{"compound": "decomposition of the OH adsorbate to H and O adatoms on aluminum-terminated NiAl(100)", "method": "harmonic transition-state theory on rev-vdW-DF2", "remark": "this method missed its lab check on barriers", "log₁₀ of the forward rate constant kf (s⁻¹) at 200 °C": 6.6, "log₁₀ of the forward rate constant kf (s⁻¹) at 300 °C": 7.7, "log₁₀ of the forward rate constant kf (s⁻¹) at 400 °C": 8.5, "base-10 logarithm of the per-site reverse rate constant in s⁻¹ at 300 °C and unit coverages": 2.8}
{"compound": "SiBr2I(ads) → SiBrI(ads) + Br(ads) on tetragonal MoSi2(110) (Mo/Si termination)", "method": "harmonic transition-state theory on optB88-vdW//rev-vdW-DF2", "remark": "the same calculation in rev-vdW-DF2 missed its lab check on barriers", "log₁₀ of the forward rate constant kf (s⁻¹) at 200 °C": 11.9, "log₁₀ of the forward rate constant kf (s⁻¹) at 300 °C": 12.0, "log₁₀ of the forward rate constant kf (s⁻¹) at 400 °C": 12.0, "base-10 logarithm of the per-site reverse rate constant in s⁻¹ at 300 °C and unit coverages": 8.9}
{"compound": "NbI5(ads) → NbI4(ads) + I(ads) on NbSi2(10-12) (Si termination, H precoverage 9.8 nm⁻²)", "system": "periodic surface cell of 1.53 square nanometres", "method": "harmonic transition-state theory on RPBE//rev-vdW-DF2", "remark": "the surface itself rearranges; the layer rearranges into a higher form than its reference, and a lower one may exist; may be too fast, as any rise to the separated fragments isn't counted", "log₁₀ of the forward rate constant kf (s⁻¹) at 200 °C": 11.1, "log₁₀ of the forward rate constant kf (s⁻¹) at 300 °C": 11.3, "log₁₀ of the forward rate constant kf (s⁻¹) at 400 °C": 11.5}
{"compound": "the reaction CH3CH2OH* → CH3CHOH* + H* on Mo(110) precovered with 2.3 (Cp) per nm²", "system": "1.75 nm² cell", "method": "harmonic transition-state theory on RPBE//rev-vdW-DF2", "remark": "the reactant is unbound in this method, so this means little", "log₁₀ of the forward rate constant kf (s⁻¹) at 200 °C": 2.9, "log₁₀ of the forward rate constant kf (s⁻¹) at 300 °C": 4.5, "log₁₀ of the forward rate constant kf (s⁻¹) at 400 °C": 5.7}
{"compound": "the reaction Ru(PhEt)(chd)* + O* → Ru(cyclo[CH2CHCHCHCHCH])(PhEt)* + OH* on Ru(10-11)", "system": "PhEt: ethylbenzene, chd: 1,3-cyclohexadiene", "method": "harmonic transition-state theory on r2SCAN+rVV10//rev-vdW-DF2", "remark": "the same calculation in rev-vdW-DF2 missed its lab check on barriers; an adsorbed state has a lower form, perhaps behind a barrier; a lower path, on which other bonds change too, may exist", "log10(kf/s⁻¹) at 200 °C, per site at unit coverages": -7.9, "log10(kf/s⁻¹) at 300 °C, per site at unit coverages": -4.2, "log10(kf/s⁻¹) at 400 °C, per site at unit coverages": -1.6}
{"compound": "the reaction Ir(CH2CHCHCH2)(Cp)* → Ir(CH2CHCHCH2)* + (Cp)* on Ir(111) precovered with 1.9 (Cp) per nm²", "system": "1.61 nm² cell", "method": "harmonic transition-state theory on optB88-vdW//rev-vdW-DF2", "remark": "the same calculation in rev-vdW-DF2 missed its lab check on clean surfaces' barriers; the layer has a lower arrangement that the search missed; DFT didn't follow the whole path; may be too fast, as any rise to the separated fragments isn't counted", "log₁₀ of the forward rate constant kf (s⁻¹) at 200 °C": 2.8, "log₁₀ of the forward rate constant kf (s⁻¹) at 300 °C": 4.7, "log₁₀ of the forward rate constant kf (s⁻¹) at 400 °C": 6.0}
{"compound": "elementary step CH2CNCH* → CH2CN* + CH* on CoSi2(110) with mixed Co/Si termination", "method": "harmonic transition-state theory on RPBE//rev-vdW-DF2", "log₁₀ of the forward rate constant kf (s⁻¹) at 200 °C": 2.5, "log₁₀ of the forward rate constant kf (s⁻¹) at 300 °C": 4.4, "log₁₀ of the forward rate constant kf (s⁻¹) at 400 °C": 5.8, "base-10 logarithm of the per-site reverse rate constant in s⁻¹ at 300 °C and unit coverages": 3.1}
{"compound": "Ta(CH3)3Cl2(ads) → Ta(CH2)(CH3)2Cl2(ads) + H(ads) on TaSi2(10-12) (Si termination, Si precoverage 11.8 nm⁻²)", "system": "periodic surface cell of 1.53 square nanometres", "method": "harmonic transition-state theory on RPBE//rev-vdW-DF2", "remark": "the surface itself rearranges; only an estimate, as no saddle converged; may be too fast, as any rise to the separated fragments isn't counted; the reactant is unbound in this method, so this means little", "log₁₀ of the forward rate constant kf (s⁻¹) at 200 °C": -5.1, "log₁₀ of the forward rate constant kf (s⁻¹) at 300 °C": -2.2, "log₁₀ of the forward rate constant kf (s⁻¹) at 400 °C": -0.2}